First-principles data

CaNi5In7 in Imm2 by r2SCAN meta-GGA -> nearest neighbours (Ni–In) 2.60 Å, nearest neighbours (Ca–In) 2.98 Å
CaZn4 in I4/mmm by r2SCAN meta-GGA -> nearest neighbours (Zn–Zn) 2.48 Å, nearest neighbours (Ca–Zn) 3.18 Å
Hf3Zr2Rh3 in Immm by r2SCAN meta-GGA -> nearest neighbours (Hf–Rh) 2.77 Å, nearest neighbours (Zr–Zr) 2.87 Å
BaCeCu2Cl8 in P-3 by r²SCAN+rVV10 -> nearest neighbours (Cu–Cl) 2.22 Å, nearest neighbours (Ce–Cl) 2.65 Å, nearest neighbours (Ba–Cl) 3.54 Å
MgNbNiIr in F-43m by r2SCAN meta-GGA -> nearest neighbours (Mg–Ir) 2.68 Å, nearest neighbours (Mg–Ni) 2.68 Å, nearest neighbours (Nb–Ni) 2.68 Å
Zr2Pd3Au4 in C2/m by r2SCAN meta-GGA -> nearest neighbours (Zr–Pd) 2.76 Å, nearest neighbours (Au–Au) 2.85 Å, nearest neighbours (Pd–Au) 2.85 Å
YTaAl in P4/nmm by r2SCAN meta-GGA -> nearest neighbours (Ta–Al) 2.81 Å, nearest neighbours (Y–Al) 3.01 Å
PdSnS3 in C2/m by r²SCAN+rVV10 -> nearest neighbours (Pd–S) 2.35 Å, nearest neighbours (Sn–S) 2.39 Å